Computed values

Calculations on a missing As atom in tetragonal ordered BeGe0.5Si0.5As2 (I-4, #82) with r2SCAN with HSE06 band edges yield an emission FWHM at room temperature for hole capture in charge state -1 of 0.24 eV. With r2SCAN with HSE06 band edges, we obtain for a N substitutional on O in NASICON-type As3Hf2NaO12 (36f site, fractional coordinates 0.01, 0.19, 0.19) an emission FWHM at room temperature for electron capture in charge state 0 of 0.77 eV. Calculations on an In substitutional on W in 2H-Se2W with HSE (remark: further charges may be stable) yield an emission FWHM at room temperature for electron capture in charge state 0 of 0.17 eV. With r2SCAN with HSE06 band edges, we obtain for F on O's site in Ca5Ge3O11 (P-1) (site 2i at 0.29 0.99 0.1) an emission FWHM at room temperature for hole capture in charge state -1 of 0.76 eV. Calculations on In on Sn's site in α-SnSe (Pnma) with r2SCAN+rVV10 with HSE06 band edges yield an emission FWHM at room temperature for electron capture in charge state 0 of 0.27 eV. Calculations on N on O's site in Ba2LaTaO6 (C2/m) (site 8j at 0.04 0.27 0.31) with r2SCAN with HSE06 band edges (remark: further charges may be stable) yield an emission FWHM at room temperature for electron capture in charge state 0 of 0.69 eV. Calculations on S vacancy in Cu2Al2SeS3 (C2) (site 4c at 0.25 0.27 0.74) with r2SCAN with HSE06 band edges (remark: further charges may be stable) yield an emission FWHM at room temperature for hole capture in charge state -1 of 0.30 eV. With DD-RSH-CAM, we obtain for a missing O atom in tetragonal BaO3Ti (Wyckoff 1b, (x, y, z) = (0.5, 0.5, 0.04)) (remark: further charges may be stable; By its imaginary polar vibration the perfect crystal would distort at 0 K, and these numbers are for the undistorted form) an emission FWHM at room temperature for hole capture in charge state +1 of 0.74 eV.